DFT results

r²SCAN predicts that LaMgPd2P2 (P-3m1) has a volume-normalised absorption cross-section of a small spherical particle in water over 400–700 nm of 16 μm²/μm³ and a volume-normalised absorption cross-section of a small spherical particle in water over 700–1350 nm of 12 μm²/μm³. r²SCAN predicts that V8Pt (I4/mmm, no. 139) has a worst-axis ρ0λ of 11.4 ×10⁻¹⁶ Ω m². r²SCAN gives Be5Te3Se2 (I-4m2, no. 119) an effective mass of electrons of 0.44 m0. r2SCAN+rVV10 predicts that CsBiIn2I6 (R3, no. 146) has an abs(CQ) for Bi of 2.63 MHz and a highest zero-field quadrupole resonance frequency of the Bi nuclei of 0.438 MHz.